Crystal  Space group  Case  Functional  Average distance from Mn to its 16 nearest neighbors [Å]
MnNbCo₄  Pmma  2 + 2 superlattice  DFT-r2SCAN  2.795